Compound	Theory	Remark	Result
titanium nitride (100) [Fm-3m]/neodymium oxychloride (001) [P4/nmm] junction	r2SCAN+rVV10	this method failed a lab check: work of separation	work of separation W_sep 0.366 J/m2
lead fluoride (110) [Fm-3m]/cadmium tin arsenide (110) [I-42d] junction	r2SCAN+rVV10	-	work of separation W_sep 0.707 J/m2; shortest film–substrate distance 2.06 Å; interface dipole barrier -0.862 eV
niobium nitride (10-10) [P-6m2]/palladium(100) [Fm-3m] junction	r2SCAN+rVV10	-	work of separation W_sep 2.72 J/m2; shortest film–substrate distance 2.03 Å; ΔΦ (film relative to the substrate) 0.356 eV
silicon carbide (110) [F-43m]/disilicon dinitride oxide (110) [Cmc21] junction	r2SCAN+rVV10	-	work of separation W_sep 2.32 J/m2; shortest film–substrate distance 1.48 Å; interface dipole barrier 0.111 eV